Relaxed structures from a DFT study of these cases:
- perovskite SrTiO3 with 1 Pb for Sr in 8 formula units; stress-free
- perovskite PbTiO3; stress-free

They can include metastable forms, forms that only their symmetry keeps from distorting, and reference structures, such as a clean host or a free molecule. Many lattices were held, and may come from another functional. Learned potentials proposed many of the starting structures, and made any amorphous part.

A crystal, started in the perovskite structure (24 O, 1 Pb, 7 Sr and 8 Ti atoms), loosely relaxed in PBEsol with the lattice free:
40
Lattice="7.7922 0.0013 -0.001 0.0013 7.8036 0.0015 -0.001 0.0015 7.7981" pbc="T T T"
O 5.738 1.834 0.03
O 2.097 2.023 0.03
O 1.884 5.745 0.032
O 5.951 5.936 0.032
O 0.019 1.823 1.849
Ti 1.922 2.002 1.911
Ti 5.8 2.005 1.91
O 5.972 3.884 1.873
O 3.916 5.718 1.881
Ti 1.918 5.903 1.917
Ti 5.802 5.891 1.915
O 2.097 7.785 1.884
O 3.916 2.046 2.101
O 1.859 3.882 2.057
O 0.019 5.923 2.054
O 5.744 7.787 2.079
Pb 7.723 0.088 3.83
Sr 3.853 0.036 3.884
O 1.863 1.868 3.928
O 5.985 2.046 3.928
Sr 3.859 3.937 3.891
Sr 7.772 3.957 3.878
O 5.758 5.714 3.929
O 2.088 5.891 3.929
O 3.917 1.855 5.757
Ti 1.906 2.001 5.825
Ti 5.803 2.005 5.827
O 2.057 3.883 5.803
O 0.019 5.722 5.816
Ti 1.908 5.905 5.814
Ti 5.806 5.895 5.813
O 5.929 7.788 5.797
O 0.019 2.03 6.02
O 5.772 3.884 5.986
O 3.916 5.912 5.978
O 1.911 7.787 5.991
Sr 3.87 0.024 7.765
Sr 7.763 0.028 7.76
Sr 3.864 3.946 7.771
Sr 7.774 3.951 7.779

A crystal, started in the perovskite structure (PbSr7Ti8O24), relaxed in PBEsol with the lattice free:
{"group": "R3", "cell": {"a": 11.03, "c": 13.501}, "sites": [["O", "9b", 0.0012, 0.2371, 0.4957], ["O", "9b", 0.0015, 0.2655, 0.9955], ["O", "9b", 0.0686, 0.1671, 0.164], ["O", "9b", 0.0719, 0.6682, 0.1649], ["O", "9b", 0.0724, 0.9062, 0.663], ["O", "9b", 0.0941, 0.6677, 0.6648], ["O", "9b", 0.1664, 0.0978, 0.3304], ["O", "9b", 0.1692, 0.0737, 0.8279], ["Pb", "3a", 0, 0, 0.0095], ["Sr", "3a", 0, 0, 0.5041], ["Sr", "9b", 0.0018, 0.5014, 0.5038], ["Sr", "9b", 0.1665, 0.8318, 0.3366], ["Ti", "3a", 0, 0, 0.2557], ["Ti", "3a", 0, 0, 0.7553], ["Ti", "9b", 0.0002, 0.4994, 0.2547], ["Ti", "9b", 0.1671, 0.3346, 0.0881]]}

A crystal, started in the perovskite structure (PbSr7Ti8O24), relaxed in r2SCAN+rVV10 with the lattice free:
{"group": "R3", "cell": {"a": 11.041, "c": 13.523}, "sites": [["O", "9b", 0.0007, 0.2404, 0.9965], ["O", "9b", 0.0009, 0.2618, 0.4963], ["O", "9b", 0.0726, 0.1671, 0.6646], ["O", "9b", 0.0751, 0.668, 0.665], ["O", "9b", 0.0753, 0.9089, 0.1634], ["O", "9b", 0.0909, 0.6676, 0.165], ["O", "9b", 0.1663, 0.0939, 0.8309], ["O", "9b", 0.1688, 0.0765, 0.3285], ["Pb", "3a", 0, 0, 0.5082], ["Sr", "3a", 0, 0, 0.0032], ["Sr", "9b", 0.0015, 0.5011, 0.0027], ["Sr", "9b", 0.1666, 0.8322, 0.8357], ["Ti", "3a", 0, 0, 0.2544], ["Ti", "3a", 0, 0, 0.7549], ["Ti", "9b", 0.0003, 0.4996, 0.7539], ["Ti", "9b", 0.1671, 0.3345, 0.5873]]}

A crystal, started in the perovskite structure (PbSr7Ti8O24), relaxed in LDA with the lattice free:
{"group": "R3", "cell": {"a": 10.93, "c": 13.344}, "sites": [["O", "9b", 0.001, 0.2356, 0.4972], ["O", "9b", 0.0013, 0.2665, 0.997], ["O", "9b", 0.0679, 0.1673, 0.1656], ["O", "9b", 0.0702, 0.6676, 0.1657], ["O", "9b", 0.0704, 0.9043, 0.6641], ["O", "9b", 0.0954, 0.6673, 0.6656], ["O", "9b", 0.1665, 0.0987, 0.3317], ["O", "9b", 0.1692, 0.0718, 0.8291], ["Pb", "3a", 0, 0, 0.0061], ["Sr", "3a", 0, 0, 0.5024], ["Sr", "9b", 0.0013, 0.5011, 0.5023], ["Sr", "9b", 0.1664, 0.832, 0.3352], ["Ti", "3a", 0, 0, 0.2536], ["Ti", "3a", 0, 0, 0.753], ["Ti", "9b", 0.0005, 0.4997, 0.2527], ["Ti", "9b", 0.1669, 0.3344, 0.0862]]}
